MAX-phase GaTi$_{2}$C, Ru-on-Ti substitution, 1 in 16 by PET-OMat-S (machine-learned potential) => substitution energy 1.32 eV